Computed values

formula; method; remark; formation energy per atom [eV atom⁻¹]
TiNiSi-type LaPdSn; DFT-HSE06; doubtful: it includes the strain energy of another functional's geometry; -1.1